We ran SevenNet-0 (machine-learned potential) on a neutral nickel vacancy in NiP2Si (P-4m2) (32-atom cell, chemical potentials of the pure elements) and found that its ΔEf is 1.2 eV.
When a neutral As vacancy (site 2 of 2) in In2Al2NAs3 (Amm2) (32-atom cell, from the pure elements) is calculated with GGA-PBEsol, the ΔEf is 0.9 eV.
We ran GGA-PBEsol on a neutral Ca vacancy (4-fold site) in Ca3Pd2 (P4/mbm) (30-atom cell, Pd-rich) and found that its ΔEf is 0.6 eV.
We ran PET-OMat-S (machine-learned potential) on a neutral magnesium antisite on the calcium site in CaCuMg (Pbcm) (24-atom cell, chemical potentials of the pure elements) and found that its ΔEf is 0.5 eV.
We ran GGA-PBEsol on a neutral platinum antisite on the zinc site (site 1 of 5) in PtSr2Zn7 (P-4m2) (30-atom cell, chemical potentials of the pure elements) and found that its ΔEf is -1.0 eV.
When a neutral copper vacancy in CuIr2Ta (I4/mmm) (32-atom cell, chemical potentials of the pure elements) is calculated with r²SCAN+rVV10, the ΔEf is 1.7 eV.
When a neutral cesium vacancy in BaCsH6Ir (F-43m) (72-atom cell, chemical potentials of the pure elements) is calculated with PET-OMat-S+D3(BJ) (machine-learned potential), the ΔEf is 1.4 eV.
When a neutral As-on-Pt antisite in YPtAs (P63/mmc) (36-atom cell, from the pure elements) is calculated with r²SCAN, the ΔEf is 2.4 eV.
When a neutral platinum antisite on the palladium site in MgPdPtTi (F-43m) (32-atom cell, chemical potentials of the pure elements) is calculated with HSE06 (remark: doubtful: it includes the strain energy of another functional's geometry), the ΔEf is -0.5 eV.
We ran r²SCAN on a neutral niobium antisite on the tantalum site (site 2 of 2) in CN2Nb2Ta (P3m1) (48-atom cell, chemical potentials of the pure elements) and found that its ΔEf is -0.1 eV.
When a neutral oxygen self-interstitial in Bi2CaO6Zr (R3) (30-atom cell, chemical potentials of the pure elements) is calculated with r²SCAN, the ΔEf is 0.7 eV.
When a neutral antimony antisite on the vanadium site in Co5Sb5V4 (I-4) (28-atom cell, chemical potentials of the pure elements) is calculated with r²SCAN, the ΔEf is 2.1 eV.
When a neutral arsenic vacancy (site 1 of 2) in As2BiLa4Se (P2/m) (32-atom cell, chemical potentials of the pure elements) is calculated with HSE06 (remark: doubtful: it includes the strain energy of another functional's geometry), the ΔEf is 4.3 eV.
When a neutral magnesium vacancy in In2LaMgZn (I-4m2) (25-atom cell, chemical potentials of the pure elements) is calculated with r²SCAN+SOC (remark: doubtful: it includes the strain energy of another functional's geometry), the ΔEf is 0.6 eV.
We ran r²SCAN on a neutral lanthanum antisite on the palladium site in BLa2Pd6Sn (C2/m) (30-atom cell, chemical potentials of the pure elements) and found that its ΔEf is 0.2 eV.
We ran rVV10 on a neutral gallium antisite on the selenium site (site 6 of 6) in GaIn7Se6Te2 (P3m1) (48-atom cell, chemical potentials of the pure elements) and found that its ΔEf is 2.5 eV.
When a neutral oxygen self-interstitial in NaO6SrTa2 (Cmmm) (30-atom cell, chemical potentials of the pure elements) is calculated with vdW-DF2 (remark: doubtful: it includes the strain energy of another functional's geometry), the ΔEf is -1.6 eV.
When a neutral osmium self-interstitial in BaFeO6Os (P312) (27-atom cell, chemical potentials of the pure elements) is calculated with r²SCAN (remark: doubtful: the reference from which the result counts may be unsound), the ΔEf is 0.5 eV.
We ran HSE06 on neutral boron at an interstitial site in Al8CaFe4 (C2/m) (26-atom cell, chemical potentials of the pure elements) (remark: doubtful: it includes the strain energy of another functional's geometry) and found that its ΔEf is 2.3 eV.
We ran r²SCAN on a neutral aluminum antisite on the arsenic site in AlAsC2Nb4 (P-6m2) (32-atom cell, chemical potentials of the pure elements) and found that its ΔEf is 1.2 eV.
When a neutral carbon vacancy (site 1 of 2) in Al3C3Hf4Ta2 (C2/c) (24-atom cell, chemical potentials of the pure elements) is calculated with HSE06 (remark: doubtful: it includes the strain energy of another functional's geometry), the ΔEf is 3.6 eV.
We ran rev-vdW-DF2 on a neutral In vacancy (site 2 of 2) in In3AlAs2Sb2 (Fmm2) (32-atom cell, from the pure elements) (remark: doubtful: it includes the strain energy of another functional's geometry) and found that its ΔEf is 2.1 eV.
When a neutral arsenic vacancy (next to 5 Sc and 1 Ti) in As5Sc4Ti (I4/m) (40-atom cell, chemical potentials of the pure elements) is calculated with MACE-MPA-0 (machine-learned potential), the ΔEf is 2.8 eV.
We ran r²SCAN on a neutral zinc antisite on the titanium site (site 1 of 4) in Sb2Ti8Zn (P-1) (33-atom cell, chemical potentials of the pure elements) and found that its ΔEf is 0.2 eV.
When a neutral copper vacancy (site 1 of 7) in Cu14GeZn (Amm2) (48-atom cell, chemical potentials of the pure elements) is calculated with HSE06 (remark: doubtful: it includes the strain energy of another functional's geometry), the ΔEf is 1.1 eV.
We ran PET-OMAD-S (machine-learned potential) on a neutral Ba interstitial in Ba2Au4AlGe3 (P-4m2) (30-atom cell, from the pure elements) and found that its ΔEf is 2.8 eV.
We ran SevenNet-0 (machine-learned potential) on a neutral Al-on-C antisite (next to 6 Ti) in HfTi4Al2C3 (R-3m) (40-atom cell, from the pure elements) and found that its ΔEf is 5.1 eV.
When a neutral S vacancy (site 2 of 2) in Y8SiSe3S4 (R-3m) (32-atom cell, from the pure elements) is calculated with GGA-PBEsol, the ΔEf is 4.5 eV.
When a neutral thallium antisite on the francium site in Cl6Fr2NaTl (Fm-3m) (40-atom cell, chemical potentials of the pure elements) is calculated with HSE06 (remark: doubtful: it includes the strain energy of another functional's geometry), the ΔEf is 2.3 eV.
When a neutral titanium antisite on the tellurium site (site 6 of 7) in SeTe7TiZr3 (P3m1) (36-atom cell, chemical potentials of the pure elements) is calculated with LDA (remark: doubtful: it includes the strain energy of another functional's geometry), the ΔEf is 3.7 eV.
We ran rev-vdW-DF2 on a neutral sulfur vacancy (site 1 of 4) in SSeW (Pm) (24-atom cell, chemical potentials of the pure elements) and found that its ΔEf is 3.7 eV.
When a neutral Nb vacancy (site 3 of 4) in Nb7Mo (P4/mmm) (32-atom cell, Nb-rich) is calculated with r²SCAN+SOC (remark: doubtful: it includes the strain energy of another functional's geometry), the ΔEf is 2.9 eV.